DFT results

According to HSE06 ΔSCF on r2SCAN+rVV10 geometries, a Cl atom (in Cl3Zr; bonded to Zr, and to Hf of the surface; Cl-Zr 2.53 Å, Cl-surface Hf 2.69 Å) of the adsorbed product of the step O-H* + ZrCl4 → O-ZrCl3* + HCl on hydroxylated monoclinic HfO2(-111) surface (2.3 terminal OH/nm², 2.3 bridging OH/nm²) (surface concentration Γ = 0.76 nm⁻²) (remark: its lab check passed, but had no case like this; the product may have lower forms) has an E_B(Cl 2p3/2) (adsorbate-free surface E_vac = 0, calibrated to one experimental line) of 203.91 eV.

At the HISS level, an aluminum substitutional on silicon (Al_{Si}) in 4H-SiC (at the h site of Si, total magnetic moment 1 μ_B for q = 0 and 0 μ_B for q = -1) (remark: such values missed their lab check) shows a ΔE_rel at q = 0, initial geometry q = -1 of 0.23 eV, a Huang–Rhys factor for lattice relaxation after the charge-state change -1 → 0, evaluated in charge state 0 of 3.2, a ħω_eff, charge state q = 0, along the 0/-1 configuration coordinate of 56 meV, a ΔE_rel at q = -1, initial geometry q = 0 of 0.54 eV, a Huang–Rhys factor for lattice relaxation after the charge-state change 0 → -1, evaluated in charge state -1 of 6.9 and a ħω_eff, charge state q = -1, along the 0/-1 configuration coordinate of 74 meV.

At the DFT (r2SCAN) level, Ag on B's site in TiB2 (P6/mmm) (remark: not checked against measurements; may not be converged with the cell's size) shows a heat of solution of silver (references: bulk Ag and bulk B) of 7.47 eV.

At the r2SCAN+rVV10 level, Cu_6 on W(110)-(2×1)-O (0.5 ML, threefold hollow sites) (remark: this method missed its lab check; reactions weren't searched for, so a lower one may exist) shows an energy of the surface-bond-breaking configuration relative to the lowest-energy intact configuration of -1.08 eV.

According to ωB97M-V//ωB97X-D3(BJ), the reaction CoBr(CO)3(g) → Co(CO)3(g) + Br(g) (remark: not checked against measurements; a ground state's spin is unsure) has a ΔE_diss(0 K) of 3.04 eV.

According to r2SCAN+rVV10//rev-vdW-DF2, the OH adsorbate on a tetragonal MoSi2(112) slab with Si termination and a pre-existing O adlayer of 7.3 atoms nm⁻² (in-plane cell area 1.24 nm²) (remark: the same calculation in rev-vdW-DF2 missed its lab check on clean surfaces; the surface itself rearranges; the layer rearranges into a lower form than its reference; the layer has a lower arrangement that the search missed; may include a further rebuilding of the surface) has an E_f (vs. H2O(g), H2(g)) of -1.88 eV and a weakening of adsorption relative to the clean surface (positive if weaker) of -0.41 eV.

According to B2GP-PLYP-D3(BJ)//ωB97X-D3(BJ), the gas-phase dissociative electron attachment e⁻ + SnMeCl2 → SnCl2⁻ + CH3 (remark: not checked against measurements) has a thermochemical threshold at 0 K of -0.70 eV.

According to r2SCAN-D4//ωB97X-D3(BJ), the gas-phase dissociative electron attachment e⁻ + PtMe2 → PtMe + CH3⁻ (remark: not checked against measurements; includes a large, rough spin-orbit shift) has a thermochemical threshold at 0 K of 2.94 eV.

According to r2SCAN-D4//PBE0-D3(BJ), gaseous Cr(dmap)3 (dmap: 1-dimethylamino-2-propoxo) has a ΔE(BS doublet − quartet) of 81.6 kJ/mol.

According to ωB97M-V//PBE0-D3(BJ), the gas-phase reaction Hf(OMe)4(NH2Me) → Hf(OMe)4 + MeNH2 (remark: not checked against measurements) has a BDE at 298 K of 71.3 kJ/mol, a ΔG (298 K, 1 bar) of 28 kJ/mol, a ΔG (500 K, 1 bar) of -1 kJ/mol and a ΔG (700 K, 1 bar) of -30 kJ/mol.

At the DFT (PBEsol) level, Sc2Ru12P7 (P-6) (structure optimized with r2SCAN) shows a v_F (Fermi-surface average) of 2.06 ×10⁵ m/s.

According to a collision-limit estimate on PBE0-D3(BJ), the gas-phase reaction Cu(acac) → Cu + acac (acac: acetylacetonato) (remark: not checked against measurements) has a log10 of an upper bound on the high-pressure rate constant in s⁻¹ at 200 °C of -17.3, a log10 of an upper bound on the high-pressure rate constant in s⁻¹ at 300 °C of -11.2 and a log10 of an upper bound on the high-pressure rate constant in s⁻¹ at 400 °C of -7.0.

According to DFT (r2SCAN), an O vacancy with added F near the interface of amorphous HfO2 on amorphous In2O3 (6.5 Å into the amorphous In2O3 from interface 1) (remark: one site in one model; a lower structure may be missing; not checked against measurements) has a binding energy relative to interstitial F 5.8 Å into amorphous In2O3, bound positive, Fermi level at the amorphous In2O3 valence band edge of 1.03 eV, a binding energy relative to interstitial F 5.8 Å into amorphous In2O3, bound positive, midgap Fermi level of amorphous In2O3 of 1.97 eV and an energy to release F to an interstitial site 5.8 Å into amorphous In2O3, Fermi level at the CBM of amorphous In2O3 of 1.97 eV.

At the HISS level, O vacancy with added H near the amorphous HfO2/amorphous InGaZnO4 interface (distance from interface 1 into the amorphous HfO2: 0.0 Å) (remark: one site in one model; the glass itself may hold the carrier; the passivant doesn't stay bonded at the defect; includes a wider rearrangement of the stack; its depth differs with its charge; the same calculation in HSE06 missed its lab check) shows an ε(+3/+1) − E_VBM, a-InGaZnO4 of 3.30 eV.

According to r2SCAN+rVV10, the reaction HfCl4 → HfCl3* + Cl* at a full inhibitor layer of pyridine (bound by pyridine → C5H4N* + ½ H2; 4.5 per nm²) on clean TiN(100) (A = 1.78 nm² per cell) (remark: other bonds change too; the inhibitors move aside, over an unknown barrier) has a Bader charge of the reacting Ti atom at the transition state of 1.87 e, a Bader charge of the reacting N atom at the transition state of -1.87 e, a Bader charge of the reacting Hf atom at the transition state of 2.25 e and a Bader charge of the reacting Cl atom at the transition state of -0.70 e.

According to rev-vdW-DF2, an ordered monolayer of the carboxylic acid C13H26O2 (R-COOH → RCOO* + H*, R = dodecyl, H* on a surface anion) on bare anatase TiO2(101) slab (molecules packed at 2.58 per nm², 1 to a cell) (remark: this kind of calculation missed its lab check; such changes were mostly too negative) has a coating-induced work function change Δφ from the vacuum level shift under flat-band conditions of -1.13 eV.

At the DFT (PBEsol) level, a zinc substitutional on cobalt (Zn_{Co}) in CoSi (P213) (remark: not checked against measurements) shows an E_f − E_f,min for Zn sites, Co-rich limit bounded by zero native defect formation energy of 3.20 eV, an E_f − E_f,min for Zn sites, Si-rich limit bounded by zero native defect formation energy of 0.00 eV and a formation energy above that of the most favorable Zn site, for chemical potentials at the middle of their allowed range of 1.16 eV.

According to r2SCAN+rVV10 with HSE06 band edges, an iron substitutional on zinc (Fe_{Zn}) in ZnTe (remark: such peaks were too low in GaN; this method missed its lab check on levels) has a luminescence peak if a centre of charge -1 captures a hole radiatively of 1.40 eV.

According to HISS + one-dimensional multiphonon theory with HSE06 coupling, interstitial C in wurtzite AlN (P63mc) (net spin 0 μB at charge +4 and 1 μB at charge +3) (remark: one charge is never the lowest (negative U); the same atoms are lower as another defect; an unsure charge correction; the repulsion is overstated; such values missed their lab check badly, and real capture can be far faster) has a σ_p (direct multiphonon, 300 K, q = +3) of 2e-23 cm².

According to DFT (r2SCAN), the Zn-N pair (Zn on Cu's site and interstitial N) in Cu (Fm-3m) (108-site supercell) (remark: not checked against measurements) has a binding energy of the lowest-energy configuration found (positive = attractive) of 0.006 eV.

At the r2SCAN+rVV10//rev-vdW-DF2 level, Al(N(CH3)2)* + H* → Al* + HN(CH3)2* on Al/Rh-terminated RhAl(110) (remark: this method puts whole depositions too far uphill) shows a reaction energy for separately adsorbed reactants and products of 0.88 eV.

According to r2SCAN + transition-state theory with a kT/h prefactor, a Si dangling bond (backed by one Ge, one O and one Si) near the interface of HfO2/SiO2 on Si0.5Ge0.5(001) strained to Si (0.4 Å into the Si0.5Ge0.5 from interface 4, the lower (001) face of Si0.5Ge0.5 against SiO2, total charge +1, reaction: Si-H + H on an anion → bare Si + H2) (remark: one path at one site in one model; the reactants have a lower arrangement; the same calculation in HSE06 missed its lab check) has a log10 of the zero-point-energy-corrected forward reaction frequency in Hz (s⁻¹) at 125 °C of 6.0 and a log10 of the zero-point-energy-corrected forward reaction frequency in Hz (s⁻¹) at 400 °C of 9.0.

At the PBEsol ΔSCF on r2SCAN+rVV10 geometries level, a surface Ge atom (bonded to 3 Ge, and to Cl of the adsorbate; 0.5 Å below the adsorbate-free surface's top heavy atom) beside reacted BCl3 (split into BCl2 (on Ge) and Cl (on Ge)) on bare Ge(100), with buckled dimers (p(2×2)) (coverage 0.78 per nm²) (remark: its lab check passed, but had no case like this; a 3p hole stands in for the 3d one; other products may be lower) shows an E_B(Ge 3d5/2) (adsorbate-free surface E_vac = 0, calibrated to one experimental line) of 34.23 eV and a Ge 3d5/2 binding energy shift relative to the substrate peak of 0.40 eV.

At the r2SCAN on r2SCAN+rVV10 geometries level, a Pca2_1 ZrO2 (011) slab in vacuum (8 cation layers) (spontaneous polarization along c, positive termination gains 1 F⁻ and negative termination has 1 O swapped for F, both per 38 Å²) (remark: not checked against measurements; rough, as the bare film leaves this phase) shows an energy change relative to the clean slab per surface charge pair added, with HF uptake and H2O release (negative if favourable) of -1.916 eV.

According to RPBE//rev-vdW-DF2, H2O* dissociation to OH* + H* on Ni-terminated δ-Ni2Si(100) (cell axes ordered b < a < c) (remark: not checked against measurements) has a reaction energy for separately adsorbed reactants and products of -0.11 eV.

According to scalar-relativistic Hartree-Fock, a two-atom system of uncharged Co and Rh in free space (lowest-energy electronic solution found, vs. two non-interacting atoms) (remark: not checked against measurements) has a pair potential V(r) at r = 1.3 Å of 31.39 eV, a pair potential V(r) at r = 1.4 Å of 21.48 eV, a pair potential V(r) at r = 1.5 Å of 14.82 eV, a pair potential V(r) at r = 1.6 Å of 10.08 eV, a pair potential V(r) at r = 1.8 Å of 4.855 eV and a pair potential V(r) at r = 2 Å of 2.073 eV.

At the TASK on r2SCAN geometries level, SnO2 (P42/mnm) doped on the O site at an atomic ratio H/(H + O) = 1.04% (5.7×10²⁰ cm⁻³) (neutral dopants in a periodic supercell, undoped r2SCAN lattice parameters, without SOC) (remark: the same calculation in HSE06 missed its lab check) shows a calculated host band gap change from the same number of free electrons alone (jellium countercharge, no dopant atoms) of -0.010 eV, an upward shift of the absorption onset energy (pristine host, same electron density, uniform neutralising background) of 0.949 eV, an electron effective mass from the plasma frequency (undoped host in jellium, same n) of 0.357 mₑ and an unscreened plasma energy ħω_p of the undoped host at the same electron density in jellium of 1.49 eV.

At the ωB97X-D3(BJ) level, gaseous ZrCl2⁻ (doublet, anion of: zirconium dichloride) shows a zero-point energy correction of 0.046 eV.

At the DFT (PBEsol) level, substitutional Sc on the Al sublattice paired with a single Al vacancy in ScAl (Pm-3m) (remark: the same calculation in r2SCAN missed its lab check on diffusion in compounds) shows an effective energy of formation of the defect at 300 °C, stoichiometric crystal of 2.05 eV.

At the DFT (r2SCAN) level, 4H-SiC (P63mc) with Bi on 2.08% of the C sites (1.0×10²¹ cm⁻³) (periodic array of neutral dopants, site beside 4 Si (hexagonal), at the undoped r2SCAN lattice, site symmetry 3m) (remark: not checked against measurements; another form is close in energy, and other methods may prefer it) shows a stress-free strain along c of 0.848 %, a stress-free strain perpendicular to c of 0.835 %, a linear lattice strain per unit dopant concentration of 8.32 Å3 and a calculated energy gap change attributable purely to doping-induced lattice strain of 0.001 eV.

According to ωB97M-V without VV10//ωB97X-D3(BJ), gaseous WOI2 (name: diiodooxotungsten) (remark: not checked against measurements) has a mean static electronic polarizability volume α′ of 17.1 Å3.

According to CCSD(T)//ωB97X-D3(BJ), dissociative electron capture by gaseous ReOF to give ReF + O⁻ (remark: not checked against measurements; some of this molecule's thresholds have a large triples correction; a ground state's spin is unsure) has a thermochemical threshold at 0 K of 5.24 eV.